DFT results

With Ziman's formula (on r2SCAN's electron-phonon coupling, with PBEsol's spin-orbit correction), we obtain for HfZr2C2 in C2/m (spin-orbit: if heavy) a rise of the phonon-limited resistivity with temperature at 300 K in r2SCAN, with any correction for spin-orbit coupling of 0.451 % per K.
Calculations on Zr4Os in I4/m with Ziman's formula (on r2SCAN's electron-phonon coupling, with PBEsol's spin-orbit correction) yield a rise of the phonon-limited resistivity with temperature at 300 K in r2SCAN, with any correction for spin-orbit coupling of 0.355 % per K.
Calculations on HfNi4P2 in P4_2/mnm with Ziman's formula (on r2SCAN's electron-phonon coupling, with PBEsol's spin-orbit correction) yield a rise of the phonon-limited resistivity with temperature at 300 K in r2SCAN, with any correction for spin-orbit coupling of 0.379 % per K.
Calculations on Zr2WSi2 in P4/mbm with Ziman's formula (on r2SCAN's electron-phonon coupling, with PBEsol's spin-orbit correction) yield a rise of the phonon-limited resistivity with temperature at 300 K in r2SCAN, with any correction for spin-orbit coupling of 0.379 % per K.
With Ziman's formula (on r2SCAN's electron-phonon coupling, with PBEsol's spin-orbit correction), we obtain for BaIr2B2 in I4/mmm a rise of the phonon-limited resistivity with temperature at 300 K in r2SCAN, with any correction for spin-orbit coupling of 0.425 % per K.
With Ziman's formula (on r2SCAN's electron-phonon coupling, with PBEsol's spin-orbit correction), we obtain for HfTa2C3 in P-3m1 (spin-orbit: if heavy) a rise of the phonon-limited resistivity with temperature at 300 K in r2SCAN, with any correction for spin-orbit coupling of 0.415 % per K.
Calculations on Hf3GaC2 in P6_3/mmc with Ziman's formula (on r2SCAN's electron-phonon coupling, with PBEsol's spin-orbit correction) yield a rise of the phonon-limited resistivity with temperature at 300 K in r2SCAN, with any correction for spin-orbit coupling of 0.372 % per K.
With Ziman's formula (on r2SCAN's electron-phonon coupling, with PBEsol's spin-orbit correction), we obtain for Ca4MgPb3 in I4/mcm a rise of the phonon-limited resistivity with temperature at 300 K in r2SCAN, with any correction for spin-orbit coupling of 0.348 % per K.
Calculations on MnP-type PtGe with Ziman's formula (on r2SCAN's electron-phonon coupling, with PBEsol's spin-orbit correction) yield a rise of the phonon-limited resistivity with temperature at 300 K in r2SCAN, with any correction for spin-orbit coupling of 0.346 % per K.
Calculations on ZrTe3 in P2_1/m with Ziman's formula (on r2SCAN's electron-phonon coupling, with PBEsol's spin-orbit correction) yield a rise of the phonon-limited resistivity with temperature at 300 K in r2SCAN, with any correction for spin-orbit coupling of 0.348 % per K.
With Ziman's formula (on r2SCAN's electron-phonon coupling, with PBEsol's spin-orbit correction), we obtain for Sr4Pd5PtP6 in Immm a rise of the phonon-limited resistivity with temperature at 300 K in r2SCAN, with any correction for spin-orbit coupling of 0.361 % per K.
Calculations on Zr2SiAsPo2 in P-4m2 with Ziman's formula (on r2SCAN's electron-phonon coupling, with PBEsol's spin-orbit correction) yield a rise of the phonon-limited resistivity with temperature at 300 K in r2SCAN, with any correction for spin-orbit coupling of 0.377 % per K.
Calculations on Y3Te4 in Pbam with Ziman's formula (on r2SCAN's electron-phonon coupling, with PBEsol's spin-orbit correction) yield a rise of the phonon-limited resistivity with temperature at 300 K in r2SCAN, with any correction for spin-orbit coupling of 0.353 % per K.
Calculations on Sc2GeTe in R-3m with Ziman's formula (on r2SCAN's electron-phonon coupling, with PBEsol's spin-orbit correction) yield a rise of the phonon-limited resistivity with temperature at 300 K in r2SCAN, with any correction for spin-orbit coupling of 0.377 % per K.
With Ziman's formula (on r2SCAN's electron-phonon coupling, with PBEsol's spin-orbit correction), we obtain for rocksalt InTe a rise of the phonon-limited resistivity with temperature at 300 K in r2SCAN, with any correction for spin-orbit coupling of 0.340 % per K.
With Ziman's formula (on r2SCAN's electron-phonon coupling, with PBEsol's spin-orbit correction), we obtain for Y4Mg3Sn in Im-3m (spin-orbit: if heavy) a rise of the phonon-limited resistivity with temperature at 300 K in r2SCAN, with any correction for spin-orbit coupling of 0.355 % per K.
Calculations on Ba2IrGe in R3m with Ziman's formula (on r2SCAN's electron-phonon coupling, with PBEsol's spin-orbit correction) yield a rise of the phonon-limited resistivity with temperature at 300 K in r2SCAN, with any correction for spin-orbit coupling of 0.344 % per K.
With Ziman's formula (on r2SCAN's electron-phonon coupling, with PBEsol's spin-orbit correction), we obtain for Zr2BSb in P6_3/mmc (spin-orbit: if heavy) a rise of the phonon-limited resistivity with temperature at 300 K in r2SCAN, with any correction for spin-orbit coupling of 0.380 % per K.
Calculations on Hf2BC in Cmcm with Ziman's formula (on r2SCAN's electron-phonon coupling, with PBEsol's spin-orbit correction) yield a rise of the phonon-limited resistivity with temperature at 300 K in r2SCAN, with any correction for spin-orbit coupling of 0.452 % per K.
With Ziman's formula (on r2SCAN's electron-phonon coupling, with PBEsol's spin-orbit correction), we obtain for Hf2MoIn in P4/mmm a rise of the phonon-limited resistivity with temperature at 300 K in r2SCAN, with any correction for spin-orbit coupling of 0.354 % per K.
With Ziman's formula (on r2SCAN's electron-phonon coupling, with PBEsol's spin-orbit correction), we obtain for Sr2PtIn3 in Cm (spin-orbit: if heavy) a rise of the phonon-limited resistivity with temperature at 300 K in r2SCAN, with any correction for spin-orbit coupling of 0.342 % per K.
Calculations on Ti2ReTc in Fm-3m with Ziman's formula (on r2SCAN's electron-phonon coupling, with PBEsol's spin-orbit correction) yield a rise of the phonon-limited resistivity with temperature at 300 K in r2SCAN, with any correction for spin-orbit coupling of 0.380 % per K.
With Ziman's formula (on r2SCAN's electron-phonon coupling, with PBEsol's spin-orbit correction), we obtain for ThB12 in Fm-3m a rise of the phonon-limited resistivity with temperature at 300 K in r2SCAN, with any correction for spin-orbit coupling of 0.585 % per K.
With Ziman's formula (on r2SCAN's electron-phonon coupling, with PBEsol's spin-orbit correction), we obtain for HfTi4N4 in I4/m a rise of the phonon-limited resistivity with temperature at 300 K in r2SCAN, with any correction for spin-orbit coupling of 0.449 % per K.